First-principles data

MACE-MPA-0 (machine-learned potential) run on Nb-Mo compound Nb3Mo4 (space group C2/m, No. 12) finished: atomic volume = 17 Å3/atom
PET-OMat-S (machine-learned potential) run on magnesium aluminum silicide MgAl2Si2 (space group P-3m1, No. 164) finished: atomic volume = 19 Å3/atom